Simulation summary

| Formula | Symmetry | Case | Theory | Near-Fermi-level density of states (DOS, window half-width ≈ 0.2 eV) [states/eV per atom] | Mean Fermi velocity ⟨vF⟩ [10⁵ m/s] |
|---|---|---|---|---|---|
| intermetallic PtCu₃ | #25 | -3% uniaxial deformation along [010] | LDA+SOC | 0.344 | 5.679 |